Computed values

reaction [Zn(C<sub>2</sub>H<sub>4</sub>NO<sub>2</sub>)(H<sub>2</sub>O)<sub>4</sub>]⁺(aq) ⇌ [Zn(C<sub>2</sub>H<sub>4</sub>NO<sub>2</sub>)(OH)(H<sub>2</sub>O)<sub>3</sub>](aq) + H⁺(aq), ligand, in any protonation state: glycinate; ωB97M-V/SMD//B3LYP-D4 with 12 explicit outer waters plus a DLPNO-CCSD(T) correction found without them (remark: the same calculation in ωB97M-V/SMD missed its lab check; the method's mean absolute error on like measurements is 1.9 log units); acid dissociation exponent at 25 °C 9.6
MoSi<sub>2</sub> (I4/mmm), suspended (101)-oriented film, 0.59 nm in thickness,, conduction along [010] at 300 K, partitioned by atomic-sphere projection weights, slab of 6 atomic layers cleaved to leave Si 0.99 Å above the underlying Mo plane on each face, ordered array of 7.4 H adatoms per nm² on the upper face; r2SCAN; relative contribution of atomic layer 6 from the top (silicon) to the ballistic conductance 10.1 %
gas-phase reaction Te(NMe2)2 → TeH(NMe2) + MeN=CH2; transition-state theory on r2SCAN-D4//PBE0-D3(BJ) (remark: not checked against measurements); common logarithm of the unimolecular rate coefficient in the high-pressure limit (s⁻¹), 200 °C -3.5; common logarithm of the unimolecular rate coefficient in the high-pressure limit (s⁻¹), 300 °C -0.4; common logarithm of the unimolecular rate coefficient in the high-pressure limit (s⁻¹), 400 °C 1.7
amorphous InGaZnO<sub>4</sub> generated with a cooling rate of 3 K/ps, O atom (bonded to 2 In and 1 Ga; 3.97 Å from the defect) at interstitial H (charge +1; as a hydroxyl; nearest metals Zn at 2.4 Å, In at 2.7 Å, Zn at 2.9 Å, Ga at 3.0 Å and Zn at 3.0 Å); r2SCAN (remark: not checked against measurements; a learned potential made the glass; includes a lasting rearrangement of the glass; without the cell's charged background, about 0.2 eV higher per unit of positive charge; with the core hole its sign may differ); O 1s XPS binding energy shift (initial-state approximation) referenced to the mean of all O sites in the defect-free film 0.10 eV; initial-state ΔBE(O 1s) vs. the same atom without the defect 0.05 eV